At the GGA-PBEsol level, LiCuO2 in C2/m shows a formation enthalpy of -1.1 eV per atom. According to GGA-PBE, NiMnTeO₆ in P312, no. 149 has a mass per unit volume of 5.78 g/cm3, an energy above the lowest-energy combination of other phases of 34 meV atom⁻¹ and a cohesion energy of 4.41 eV per atom.